{"formula": "Cu1 Si1 Zr1", "sg": "Pnma, orthorhombic", "xc": "r2SCAN", "spectrally averaged (700–1350 nm) volume-normalised absorption of a small nanosphere in water [μm² per μm³]": 5.7, "spectrally averaged (400–700 nm) volume-normalised absorption of a small nanosphere in water [μm² per μm³]": 13.0}
{"formula": "Pd3 Si1", "sg": "R-3c, rhombohedral", "case": "wavelength: 633, thickness: 10", "xc": "PBEsol", "spectrally averaged (700–1350 nm) volume-normalised absorption of a small nanosphere in water [μm² per μm³]": 3.7, "⟨ε_2^inter⟩ (λ = 800–2500 nm)": 53.5}
{"formula": "As1 K3 Rh1", "sg": "P4/nmm, tetragonal", "xc": "r2SCAN", "spectrally averaged (700–1350 nm) volume-normalised absorption of a small nanosphere in water [μm² per μm³]": 35.4, "spectrally averaged (400–700 nm) volume-normalised absorption of a small nanosphere in water [μm² per μm³]": 36.6}
{"formula": "Ba1 Ni1 Sn2", "sg": "Cmcm, orthorhombic", "xc": "r2SCAN", "spectrally averaged (700–1350 nm) volume-normalised absorption of a small nanosphere in water [μm² per μm³]": 9.5, "spectrally averaged (400–700 nm) volume-normalised absorption of a small nanosphere in water [μm² per μm³]": 17.5}
{"formula": "Ga1 Pd1", "sg": "Pm-3m, cubic", "xc": "r2SCAN", "spectrally averaged (700–1350 nm) volume-normalised absorption of a small nanosphere in water [μm² per μm³]": 3.8, "spectrally averaged (400–700 nm) volume-normalised absorption of a small nanosphere in water [μm² per μm³]": 25.9}
{"formula": "Ge6 Rh4 Sr1", "sg": "P-6m2, hexagonal", "case": "wavelength: 633, thickness: 10", "xc": "PBEsol", "spectrally averaged (700–1350 nm) volume-normalised absorption of a small nanosphere in water [μm² per μm³]": 4.7, "⟨ε_2^inter⟩ (λ = 800–2500 nm)": 50.9}
{"formula": "Ni1 Sn1 Y1", "sg": "P-62m, hexagonal", "xc": "r2SCAN", "spectrally averaged (700–1350 nm) volume-normalised absorption of a small nanosphere in water [μm² per μm³]": 3.6, "spectrally averaged (400–700 nm) volume-normalised absorption of a small nanosphere in water [μm² per μm³]": 13.3}
{"formula": "P1 V1 Zr1", "sg": "I4/mmm, tetragonal", "xc": "r2SCAN", "spectrally averaged (700–1350 nm) volume-normalised absorption of a small nanosphere in water [μm² per μm³]": 4.7, "spectrally averaged (400–700 nm) volume-normalised absorption of a small nanosphere in water [μm² per μm³]": 13.2}
{"formula": "SrMg2Pt", "sg": "Cmcm", "xc": "r2SCAN", "spectrally averaged (700–1350 nm) volume-normalised absorption of a small nanosphere in water [μm² per μm³]": 5.8, "spectrally averaged (400–700 nm) volume-normalised absorption of a small nanosphere in water [μm² per μm³]": 31.1}
{"formula": "Al1 Au1 Si1", "sg": "F-43m, cubic", "xc": "r2SCAN+rVV10", "spectrally averaged (700–1350 nm) volume-normalised absorption of a small nanosphere in water [μm² per μm³]": 7.1, "spectrally averaged (400–700 nm) volume-normalised absorption of a small nanosphere in water [μm² per μm³]": 9.4}
{"formula": "Ga5 Sc2 Sn1", "sg": "P4/mmm, tetragonal", "xc": "r2SCAN", "spectrally averaged (700–1350 nm) volume-normalised absorption of a small nanosphere in water [μm² per μm³]": 3.6, "spectrally averaged (400–700 nm) volume-normalised absorption of a small nanosphere in water [μm² per μm³]": 11.4}
{"formula": "AgSnSb3Te3", "sg": "R3m", "xc": "r2SCAN+rVV10", "spectrally averaged (700–1350 nm) volume-normalised absorption of a small nanosphere in water [μm² per μm³]": 1.6, "spectrally averaged (400–700 nm) volume-normalised absorption of a small nanosphere in water [μm² per μm³]": 5.8}
{"formula": "In4 Sn1", "sg": "R-3m, rhombohedral", "xc": "r2SCAN+rVV10", "spectrally averaged (700–1350 nm) volume-normalised absorption of a small nanosphere in water [μm² per μm³]": 0.8, "spectrally averaged (400–700 nm) volume-normalised absorption of a small nanosphere in water [μm² per μm³]": 3.0}
{"formula": "Nb3 Pd1 V4", "sg": "Im-3m, cubic", "case": "wavelength: 633, thickness: 10", "xc": "r2SCAN", "spectrally averaged (700–1350 nm) volume-normalised absorption of a small nanosphere in water [μm² per μm³]": 2.6, "⟨ε_2^inter⟩ (λ = 800–2500 nm)": 78.8}
{"formula": "Na3 Rh1 Si1", "sg": "P-6m2, hexagonal", "xc": "r2SCAN", "spectrally averaged (700–1350 nm) volume-normalised absorption of a small nanosphere in water [μm² per μm³]": 7.8, "spectrally averaged (400–700 nm) volume-normalised absorption of a small nanosphere in water [μm² per μm³]": 52.8}
{"formula": "Pd4PtZnSe", "sg": "P4/mmm", "xc": "r2SCAN", "spectrally averaged (700–1350 nm) volume-normalised absorption of a small nanosphere in water [μm² per μm³]": 2.7, "spectrally averaged (400–700 nm) volume-normalised absorption of a small nanosphere in water [μm² per μm³]": 16.1}